| Compound | Case | Theory | Remark | Result |
|---|---|---|---|---|
| dried amorphous SiO₂ surface with strained, exposed Si and a free OH density of 1.4 nm⁻² | C atom (bonded to 3 H and C; C-C 1.47 Å) of intact adsorbed acetone, 0.69 nm⁻² coverage | HSE06 ΔSCF on r²SCAN+rVV10 geometries | its lab check passed, but had no case like this; one small patch, and a learned potential made the glass; the surface is metastable, as it has a lower form; at best metastable, as a reacted form is lower | core-level C 1s binding energy (from the vacuum level of the adsorbate-free surface, calibrated to one measured line) 291.87 eV |
| bare Si(100) p(2×2) surface with tilted dimers | C atom (in CH3AlCl; bonded to 3 H and Al) of reacted AlMe2Cl (split into CH3AlCl (on Si) and CH3 (on Si)), 0.85 nm⁻² coverage | r²SCAN ΔSCF on r²SCAN+rVV10 geometries | its lab check passed, but had no case like this; other products may be lower | core-level C 1s binding energy (from the vacuum level of the adsorbate-free surface, calibrated to one measured line) 287.84 eV |
| adsorbate-free Ru(0001) | C atom (in CH3; bonded to 3 H, and to 3 Ru of the surface; one of 2 alike) of reacted InMe3 (split into CH3In (on Ru) and 2 × CH3 (on Ru)), 0.99 nm⁻² coverage | r²SCAN ΔSCF on r²SCAN+rVV10 geometries | its lab check passed, but had no case like this; other products may be lower | core-level C 1s binding energy (from the Fermi level, calibrated to one measured line) 284.16 eV |
| hydroxylated monoclinic HfO₂(-111) surface (2.3 terminal OH/nm², 2.3 bridging OH/nm²) | C atom (in C3H9HfO3; bonded to 3 H and O; one of 3 alike) of the adsorbed product of the step O-H* + Hf(OMe)4 → O-Hf(OMe)3* + MeOH, 0.76 nm⁻² coverage | HSE06 ΔSCF on r²SCAN+rVV10 geometries | its lab check passed, but had no case like this; the product may have lower forms | core-level C 1s binding energy (from the vacuum level of the adsorbate-free surface, calibrated to one measured line) 292.02 eV |
| clean C54-TiSi₂(001) | C atom (bonded to H and 2 C; one of 4 alike) of intact adsorbed benzotriazole, 0.64 nm⁻² coverage | r²SCAN ΔSCF on r²SCAN+rVV10 geometries | its lab check passed, but had no case like this; the thin slab distorts; the surface is metastable, as it has a lower form | core-level C 1s binding energy (from the Fermi level, calibrated to one measured line) 284.84 eV |
| adsorbate-free Mo(110) | C atom (bonded to 2 O and C, and to Mo of the surface) of intact adsorbed CF3COOH, 0.89 nm⁻² coverage | RPBE ΔSCF on r²SCAN+rVV10 geometries | its lab check passed, but had no case like this | core-level C 1s binding energy (from the Fermi level, calibrated to one measured line) 286.61 eV |
| bare a-InGaZnO₄ surface | C atom (bonded to H, N and 2 C; one of 2 alike) of intact adsorbed SiH3(NiPr2), 0.86 nm⁻² coverage | r²SCAN ΔSCF on r²SCAN+rVV10 geometries | its lab check passed, but had no case like this; one small patch, and a learned potential made the glass; partly dissociated, with a bond stretched by over 18%; at best metastable, as a reacted form is lower; a bond of the surface opens | core-level C 1s binding energy (from the vacuum level of the adsorbate-free surface, calibrated to one measured line) 292.05 eV |
| am-Al₂O₃ with a surface OH concentration of 7.2 per nm² | C atom (in C2H5; bonded to 3 H and C) of reacted ZnEt2 (split into C2H5Zn (on O) and C2H5 (on Al)), 0.45 nm⁻² coverage | r²SCAN ΔSCF on r²SCAN+rVV10 geometries | its lab check passed, but had no case like this; one small patch, and a learned potential made the glass; the surface is metastable, as it has a lower form; other products may be lower | core-level C 1s binding energy (from the vacuum level of the adsorbate-free surface, calibrated to one measured line) 289.45 eV |